Calculated properties

With r2SCAN+D3(BJ), we obtain for HfZrTaSe6 in P3m1 a unit cell dimension a of 3.673 Å, a length of lattice vector c of 18.59 Å, a D$_{calc}$ of 7.067 g/cc and an average nearest-neighbor distance of 2.647 Å.

Calculations on Mg$_{2}$Ni$_{2}$Si$_{3}$ in C2/m (ε_[100] = -2%, uniaxial) with r2SCAN yield a d$_{max}$ from Mg to its first coordination shell of 3.031 Å and a mean lateral strain ε$_{lat}$ of 0.345 %.

With PBEsol, we obtain for KMoOsO$_{6}$ in P312 (remark: doubtful) a mean atomic volume of 15.5 Å3/atom.

With r2SCAN, we obtain for IrCu15 in P-6m2 an elastic constant C$_{33}$ of 291.0 GPa, an elastic constant C$_{44}$ of 48.25 GPa, a Hill-averaged Poisson ratio of 0.361, a speed of sound (longitudinal, polycrystalline) of 4.882 km/s, a v$_{t}$ (polycrystal) of 2.277 km/s and a Debye temperature (elastic) of 336.2 K.